Simulation summary

When the Zr_C defect in C in Fd-3m (neutral, 1e20 defects/cm³) is calculated with PBEsol (partly with r²SCAN force constants) + T-matrix and Boltzmann transport (remark: the same calculation in r2SCAN missed its lab check; from a small supercell, whose images affect the defect strongly), the phonon thermal conductivity kph at room temperature for a Casimir length of 20 nm is 59.5 W/mK, the phonon thermal conductivity kph at room temperature for a Casimir length of 100 nm is 145 W/mK and the phonon thermal conductivity kph at room temperature for a Casimir length of 1000 nm is 244 W/mK. We ran HSE06 (partly with r²SCAN force constants) + T-matrix and Boltzmann transport on the Se_C defect in 4H-SiC (4H polytype, hexagonal (h) C site, neutral, averaged over directions) (remark: the same calculation in r2SCAN missed its lab check; rough, as it's largely extrapolated to long waves; from a small supercell, whose images affect the defect strongly) and found that its lattice thermal conductivity at room temperature for a defect concentration of 1 × 10²¹ cm⁻³ is 66.7 W/mK. We ran r²SCAN + T-matrix and Boltzmann transport on the W_Ga defect in cubic GaAs (charge +1, 2 unpaired electrons, no free-carrier scattering) (remark: this method missed its lab check on dopants that give free carriers; the defect's scattering is probably a little low; leaves out scattering by the defect's spin or reorientation) and found that its lattice thermal conductivity at room temperature for a defect concentration of 1 × 10¹⁷ cm⁻³ is 42.5 W/mK, its lattice thermal conductivity at room temperature for a defect concentration of 1 × 10¹⁸ cm⁻³ is 42.2 W/mK, its phononic thermal conductivity at room temperature with 1 × 10¹⁹ defects per cubic centimetre is 39.1 W/mK, its lattice heat conductivity for 1 × 10²⁰ defects per cubic centimetre at room temperature is 26.0 W/mK and its lattice thermal conductivity at room temperature for a defect concentration of 1 × 10²¹ cm⁻³ is 10.3 W/mK. We ran r²SCAN + T-matrix and Boltzmann transport on Ta on Ga's site in alpha-Ga2O3 in R-3c (charge +2, no free-carrier scattering, 1e20 defects/cm³, averaged over directions) (remark: this method missed its lab check on dopants that give free carriers; the defect's scattering is probably a little low) and found that its phonon thermal conductivity kph at room temperature for a Casimir length of 20 nm is 5.19 W/mK, its phonon thermal conductivity kph at room temperature for a Casimir length of 100 nm is 7.56 W/mK and its phonon thermal conductivity kph at room temperature for a Casimir length of 1000 nm is 10.9 W/mK.